With MS-B86bl, we obtain for neutral Ir on the Cu site in Ir2NiCu2Al3 (Cmm2) (32-atom cell, from the pure elements) (remark: doubtful: it includes the strain energy of another functional's geometry) a formation energy of 0.04 eV.
Calculations on a neutral La vacancy (site 2 of 2) in La3Pt4Ge2 (C2/m) (27-atom cell, from the pure elements) with PET-OMAD-S (machine-learned potential) yield a formation energy of 4.10 eV.
With r2SCAN, we obtain for a neutral Se vacancy (next to 2 Ag and 1 Se) in CsAgSe4 (P212121) (24-atom cell, from the pure elements) a formation energy of 0.64 eV.
With MACE-MPA-0 (machine-learned potential), we obtain for neutral As on the Ga site (site 4 of 4) in InGa4P4As (R3m) (30-atom cell, from the pure elements) a formation energy of 1.89 eV.
With r2SCAN+D3(BJ), we obtain for a neutral Ag vacancy (site 2 of 2) in PdAg2 (Pnma) (36-atom cell, Pd-rich) (remark: doubtful: it includes the strain energy of another functional's geometry) a formation energy of 1.22 eV.
With PBEsol, we obtain for a neutral Cs vacancy in elpasolite Cs2NaSbCl6 (30-atom cell, from the pure elements) a formation energy of 4.48 eV.
Calculations on a neutral Se vacancy (site 3 of 3) in CdSe (R3m) (42-atom cell, Cd-rich) with r2SCAN yield a formation energy of 1.73 eV.
Calculations on a neutral Cl vacancy (site 3 of 3) in RbCrCl3 (C2/c) (40-atom cell, from the pure elements) with r2SCAN+rVV10 (remark: not the ground state; doubtful: it includes the strain energy of another functional's geometry) yield a formation energy of 3.65 eV.
With r2SCAN+D3(BJ), we obtain for a neutral S vacancy (site 1 of 8) in Hf2ZrNbS8 (Pm) (24-atom cell, from the pure elements) a formation energy of 3.61 eV.
Calculations on a neutral Ca vacancy in CaScGa (P4/nmm) (24-atom cell, from the pure elements) with r2SCAN yield a formation energy of 2.68 eV.
With PET-OMat-S (machine-learned potential), we obtain for a neutral Ca vacancy in CaAgF3 (R3c) (30-atom cell, from the pure elements) a formation energy of 9.27 eV.
Calculations on a neutral Nb vacancy (site 3 of 3) in Hf3TaNb3C7 (Cm) (42-atom cell, from the pure elements) with HSE06 (remark: doubtful: it includes the strain energy of another functional's geometry) yield a formation energy of 8.12 eV.